Simulation summary

antiperovskite Mg3PN / G0W0@r2SCAN, before the exciton / computed band gap by G0W0, before the exciton 2.85 eV
ZrMn2FePt4 (space group No. 123) / r2SCAN meta-GGA / density 14.08 g/cm³ / cohesive energy 5.71 eV/atom / states at Fermi level 0.398 per eV per atom